Calculated properties

compound & case & method & interatomic Al-Br distance in the activated complex (bond made by the reaction) [angstrom] & Al-Br distance at the transition state, a bond that the reaction breaks, shorter of two [angstrom] & r‡(Al-Br), longer of two cleaved bonds [angstrom] & lower limit of the imaginary vibrational frequency at the transition state [cm⁻¹] \\
\hline
Al(111) + 0.9 Br nm⁻² (terrace) & etch step *AlBr2 + *Br → AlBr3(g) (the Al is an adatom, and takes Br from the terrace), 1.10 nm² cell & r2SCAN+rVV10 & 3.25 & 2.44 & 4.07 & 98 \\